DFT results

[r²SCAN] Ta₈Fe₁₆Zn₃Ge₅ (No. 123): formation energy = -0.1 eV/atom
[r2SCAN+rVV10] Sn₂Sb₂O₅ (No. 20): density = 6.49 g/cm³, energy above competing phases = 47 meV/atom, cohesive energy = 4.50 eV/atom, states at Fermi level = 0.03 per eV per atom
[r2SCAN, by a search for non-collinear orders] Mg₈Fe₂O₁₁ (No. 21): net moment with spins free to turn = 0.00 μB per formula unit
[r²SCAN] Ti₄Mn₆AlGe (No. 164): volume = 14 Å³/atom
[r²SCAN] MnFe₅B₃ (No. 69): net magnetic moment = 1.6 μB/atom
[r²SCAN] ZnPtO₂ (No. 84): formation energy = -1.0 eV/atom
[r²SCAN] YCuO2 (P4/mmm): net magnetic moment = 0.0 μB/atom
[r2SCAN+rVV10] P-aurous bromide, spin-restricted: density = 8.45 g/cm³, cohesive energy = 2.75 eV/atom; vs measured: AuBr (phase not stated): cohesive energy 122.3 kcal/mol (298 K); AuBr (tetragonal): density 8.2 g/cm³ (298 K)
[r²SCAN] LiZr2S3 (P63/mmc) (remark: the magnetic order is undecided): largest atomic moment = 0.14 μB, magnetisation = 0.08 T, size of the spin polarisation at Fermi level = 75 %
[r2SCAN0] K₃LuF₆ (No. 14): net magnetic moment = 0.0 μB/atom
[HSE] platinous sulfide (No. 139): theoretical band gap = 1.0 eV; vs measured: PtS (tetragonal, B17, P42/mmc): band gap 0.64 eV (polycrystal, thermal gap, p-type)
[r2SCAN+U] TlNiInI₆ (No. 2): formation energy = -0.6 eV/atom
[r²SCAN] La₅Si₃O (No. 140): largest atomic moment = 0.22 μB, magnetisation = 0.05 T, size of the spin polarisation at Fermi level = 47 %
[GGA-PBEsol] LaCo9Si4 (I4/mcm): density = 7.79 g/cm³, energy above competing phases = -12 meV/atom, states at Fermi level = 0.97 per eV per atom
[r²SCAN] BaSrCa₂Si₂ (No. 11): volume = 32 Å³/atom
[r2SCAN+rVV10] AlGe5Bi2 (Pm): volume = 26 Å³/atom
[r²SCAN] Ag₅Co₃F₁₄ (No. 166) (remark: the magnetic order is undecided): net magnetic moment = 0.2 μB/atom
[r²SCAN] CoGe₃ (No. 64), spin-restricted: formation energy = 0.1 eV/atom
[r²SCAN] In₂NbO₃ (No. 2): volume = 16 Å³/atom
[GGA-PBEsol] Ta₂Ni₈Cu₂Zn₅Al₃ (No. 160): shear modulus = 45 GPa, Young's modulus = 123 GPa
[r2SCAN+rVV10] Fe2Ga2Te5 (Pmmn): net magnetic moment = 0.0 μB/atom
[r²SCAN] MoMnRuIr5 (Amm2): volume = 14 Å³/atom
[r²SCAN] Fe₄Ni₃PtSi₁₆ (No. 139): shear modulus = 66.5 GPa, Young's modulus = 178 GPa
[r2SCAN+rVV10] (BF₃)(PF₃) (No. 14): net magnetic moment = 0.0 μB/atom